We ran r2SCAN meta-GGA on Mn₃FeGa₂ (No. 8) (remark: the magnetic order is undecided) and found that its total magnetic moment per atom is 0.00 Bohr magnetons per atom. When Li₄CoH₅ (No. 87) is calculated with r2SCAN meta-GGA, the total magnetic moment per atom is 0.00 Bohr magnetons per atom. We ran r²SCAN+rVV10 on Sc₂GaAs (No. 63) and found that its total magnetic moment per atom is 0.00 Bohr magnetons per atom. We ran r²SCAN+rVV10 on Zn2As2O7 (C2/m) and found that its total magnetic moment per atom is 0.00 Bohr magnetons per atom. We ran r2SCAN meta-GGA on SrCu9Si4 (I4/mcm) and found that its total magnetic moment per atom is 0.00 Bohr magnetons per atom. We ran r2SCAN meta-GGA on GdScGe2O7 (C2) (remark: the magnetic order is undecided) and found that its total magnetic moment per atom is 0.64 Bohr magnetons per atom. When SrLuCuS3 (Cmcm) is calculated with HSE06 hybrid DFT, the total magnetic moment per atom is 0.00 Bohr magnetons per atom. When rock-salt GaN is calculated with r2SCAN meta-GGA, the total magnetic moment per atom is 0.00 Bohr magnetons per atom. When BaCuSeF (No. 129) is calculated with r2SCAN meta-GGA, the total magnetic moment per atom is 0.00 Bohr magnetons per atom. When InGeSb (No. 164) is calculated with r²SCAN+rVV10, the total magnetic moment per atom is 0.00 Bohr magnetons per atom. We ran r2SCAN meta-GGA on Hf₅VSb₂ (No. 140) and found that its total magnetic moment per atom is 0.00 Bohr magnetons per atom. We ran r2SCAN meta-GGA on ZrSn₂ (No. 180) and found that its total magnetic moment per atom is 0.00 Bohr magnetons per atom. We ran r2SCAN meta-GGA on SrAu₂SnS₄ (No. 20) and found that its total magnetic moment per atom is 0.00 Bohr magnetons per atom. When Ca₃Fe₂Zr₂SiO₁₂ (No. 142) is calculated with r²SCAN+U, the total magnetic moment per atom is 0.00 Bohr magnetons per atom. When CaSeO4 (I41/a) is calculated with HSE06 hybrid DFT, the total magnetic moment per atom is 0.00 Bohr magnetons per atom. We ran r2SCAN meta-GGA on Cu₂ZnSnTeSe₃ (No. 8) and found that its total magnetic moment per atom is 0.00 Bohr magnetons per atom.